Calculations on NiPtSi₄ [R3̄m] (under 2 GPa) with PET-OMat-S (machine-learned potential) yield a volume of 14.7 Å³/atom.